Calculated properties

r2SCAN+SOC gives CaLaRh4In2 (P-6m2) (remark: doubtful: it includes the strain energy of another functional's geometry) a ΔEf of -0.53 eV atom⁻¹.